{"compound": "GdGeNi", "space_group": "Pnma, no. 62", "method": "r2SCAN meta-GGA", "states at the Fermi level per eV per atom of its element (Gd 5d)": 0.54, "states at the Fermi level per eV per atom of its element (Gd 4f)": 0.039, "states at the Fermi level per eV per atom of its element (Ni 3d)": 0.71, "states at the Fermi level per eV per atom of its element (Ge 4s)": 0.024, "states at the Fermi level per eV per atom of its element (Ge 4p)": 0.49}
{"compound": "As2CrHf", "space_group": "P-3m1, no. 164", "method": "r2SCAN meta-GGA", "states at the Fermi level [per eV per atom]": 0.35}
{"compound": "BaO9Rb4Si3", "space_group": "Ama2, no. 40", "method": "r2SCAN meta-GGA", "distance to the next valence band [eV]": 0.00}
{"compound": "P2S7", "space_group": "P21/c", "method": "r²SCAN+rVV10 shifted to the HSE06 gap", "refractive index at long wavelengths": 2.34, "electronic permittivity": 5.47, "refractive index at 589 nm": 2.49, "birefringence at long wavelengths": 0.296, "birefringence at 589 nm": 0.362, "Abbe number": 11}
{"compound": "AgAu2Ba8N", "space_group": "Cmmm, no. 65", "method": "r2SCAN meta-GGA", "mean Bader basin volume (Ba) [Å³]": 43.8, "mean Bader basin volume (Ag) [Å³]": 58.9, "mean Bader basin volume (Au) [Å³]": 51.5, "mean Bader basin volume (N) [Å³]": 22.4}
{"compound": "Ni9Sc2Sn", "space_group": "P4/mmm, no. 123", "method": "r2SCAN meta-GGA", "log moment slope with log volume": 1.59, "hydrostatic bulk modulus [GPa]": 169}
{"compound": "BiPSc4Te2", "space_group": "P2/m, no. 10", "method": "r2SCAN meta-GGA", "volume [Å³/atom]": 24.2}
{"compound": "AlB4Sc", "space_group": "Pbam, no. 55", "method": "r2SCAN meta-GGA", "unscreened plasma energy of free electrons [eV]": 4.09, "least unscreened plasma energy over polarisations [eV]": 3.04, "lowest plasmon [eV]": 20.34, "sunlight absorbed by an opaque piece [%]": 46, "daylight through a 10 nm film [%]": 38, "width of hyperbolic range [eV]": 0.00}
{"compound": "Mn3Rh4Ti", "space_group": "P4/mmm, no. 123", "method": "r²SCAN + spin-orbit coupling", "magnetic anisotropy constant [MJ/m³]": -2.31, "magnetic anisotropy energy [meV per magnetic atom]": -0.55}
{"compound": "CsScSe5Th", "space_group": "Cmcm, no. 63", "method": "r²SCAN+rVV10", "energy above hull [meV/atom]": 0.0, "cohesive energy [eV/atom]": 4.87, "density [g/cm³]": 5.66, "formation energy with spin-orbit coupling [eV/atom]": -1.760}
{"compound": "V3Se4", "space_group": "C2/m", "method": "HSE06 hybrid DFT", "calculated least direct gap [eV]": 0.53}
{"compound": "AlRbTe4Th", "space_group": "P2_1/m, no. 11", "method": "r²SCAN+rVV10", "electrons per atom (filled shells, Te 5s)": 1.7, "band centre from the valence band top (filled shells, Te 5s) [eV]": -10.68, "electrons per atom (filled shells, Te 5p)": 4.5, "band centre from the valence band top (filled shells, Te 5p) [eV]": -2.12}
{"compound": "Ce2H2Sn", "space_group": "I4/mmm, no. 139", "method": "r2SCAN meta-GGA", "plasma frequency [eV]": 1.35, "rms Fermi velocity [×10⁵ m/s]": 2.47, "resistivity times mean free path [×10⁻¹⁶ Ω m²]": 74.4, "lowest plasma frequency [eV]": 1.26, "highest plasma frequency [eV]": 1.50, "resistivity times mean free path along best axis [×10⁻¹⁶ Ω m²]": 69.8}
{"compound": "Ge2Pt4Sr3", "space_group": "C2/m, no. 12", "method": "r2SCAN meta-GGA", "remark": "metallic, and in good metals electrons carry most of the heat", "bulk over shear modulus": 3.23, "longitudinal sound speed [km/s]": 3.25, "transverse sound speed [km/s]": 1.52, "mean sound speed [km/s]": 1.71, "Debye temperature [K]": 179, "minimum lattice thermal conductivity [W/(m K)]": 0.43}
{"compound": "Ba3Ge4Ir4", "space_group": "I-43m, no. 217", "method": "r2SCAN meta-GGA", "states at the Fermi level per eV per atom of its element (Ba 5d)": 0.44, "states at the Fermi level per eV per atom of its element (Ir 5d)": 0.61, "states at the Fermi level per eV per atom of its element (Ge 4s)": 0.064, "states at the Fermi level per eV per atom of its element (Ge 4p)": 0.42}
{"compound": "C8H20S2Si2", "space_group": "P-1, no. 2", "method": "HSE06 hybrid DFT", "calculated band gap [eV]": 5.34}